Crystal & Space group & Case & Method & Work function φ [eV] \\
\hline
monoclinic Sr$_{2}$In$_{3}$Bi$_{2}$(110) slab & C2/m & 9.5 Å thick film & rVV10 & 3.46 \\
tetragonal Au$_{2}$PdSn(100) slab & I$\bar{4}$m2 & 6.1 Å thick film & HSE06 hybrid DFT & 4.70 \\